Computed values

compound  space group  case  theory  calculated band gap [eV]
Li₆KAsSe₂  R-3m, #166  start: r²SCAN  GW (G0W0@r2SCAN)  3.29
MnNiRhGe  F-43m  -  r2SCAN  0.00